Simulation summary

Pt5IrGe2Si [Amm2, #38]
functional: SevenNet-0 (machine-learned potential)
remark: doubtful: it relaxed to a cell whose proportions differ from the given one's by over 8%
bulk modulus B0: 166 GPa

CsRbK2OI2 [I4mm, #107]
functional: PBEsol
bulk modulus B0: 13 GPa

NaTlSeTe [I212121, #24]
functional: PBEsol
bulk modulus B0: 20 GPa

Ag2CaSnCl6 [R3]
functional: MACE-MPA-0 (machine-learned potential)
bulk modulus B0: 32 GPa

Ag3Si [Cmmm, #65]
functional: BEEF-vdW
bulk modulus B0: 80 GPa

Cs2MgSiTe4 [I-42m]
functional: PET-OMat-S (machine-learned potential)
bulk modulus B0: 15 GPa

BaCuSn3 [I4mm, #107]
functional: PET-OMat-S (machine-learned potential)
bulk modulus B0: 47 GPa

Sc4SnO2Se [P-6m2, #187]
functional: PBEsol
bulk modulus B0: 119 GPa

NbRuNiAl [P4mm]
functional: PBEsol
bulk modulus B0: 203 GPa

Ag3NbSe4 [P-43m]
functional: PBEsol
bulk modulus B0: 26 GPa

PtS2 [Fd-3m, #227]
functional: r²SCAN
bulk modulus B0: 60 GPa

211 MAX phase Hf2AlC
functional: PET-OMat-S (machine-learned potential)
bulk modulus B0: 138 GPa

Zr4InGa [C2/m]
functional: PBEsol
bulk modulus B0: 107 GPa

Ni2Co3 [R-3m, #166]
functional: PBEsol
bulk modulus B0: 237 GPa

VFeF6 [R-3, #148]
functional: HSE06
bulk modulus B0: 24 GPa

TaV3WRu [Imm2, #44]
functional: PET-OMat-S (machine-learned potential)
bulk modulus B0: 218 GPa

YScGa [P4/nmm]
functional: HSE06
bulk modulus B0: 66 GPa

B1 CaO
functional: AFQMC
bulk modulus B0: 114 GPa
experiment: bulk modulus = 112.5 GPa (rock salt, single crystal, 298 K, adiabatic, ultrasonic pulse)

TlIrTe2 [P-3m1, #164]
functional: HISS
bulk modulus B0: 59 GPa

Sr5EuMg2Ag4 [I4/mmm]
functional: r²SCAN
bulk modulus B0: 27 GPa

CsCaCO3F [P-6m2, #187]
functional: SevenNet-0 (machine-learned potential)
bulk modulus B0: 47 GPa

BNbO4 [I-4, #82]
functional: HSEsol
bulk modulus B0: 145 GPa

RuIr [P4/mmm]
functional: PBEsol
bulk modulus B0: 370 GPa

Al7P2As2Sb3 [R3m, #160]
functional: PET-OMat-S (machine-learned potential)
bulk modulus B0: 60 GPa

ordered Sr0.5Ca0.5O2 [C2, #5]
functional: LDA
bulk modulus B0: 98 GPa

AlGa2P2Sb [Cm, #8]
functional: LDA
bulk modulus B0: 76 GPa

Ba3Al3Ge2SbO14 [P321, #150]
functional: SevenNet-l3i5+D3(BJ) (machine-learned potential)
bulk modulus B0: 98 GPa

RuCuAl [I4mm]
functional: PBEsol
bulk modulus B0: 189 GPa

BaZnTiSe4 [P4/nbm, #125]
functional: SevenNet-0 (machine-learned potential)
bulk modulus B0: 21 GPa

TiPdS2 [P-6m2, #187]
functional: PET-OMat-S (machine-learned potential)
bulk modulus B0: 80 GPa

ZrFeRhGa [F-43m, #216]
functional: BLYP
bulk modulus B0: 157 GPa

Hf2SiGeO8 [C222]
functional: PBEsol
bulk modulus B0: 195 GPa